Calculated properties

According to DFT-PBEsol, a 2D form of CuSO4 has an electron affinity of 6.71 eV.

According to sX-LDA, a 2D form of Bi2Se2Te (remark: doubtful) has an electron affinity of 4.80 eV.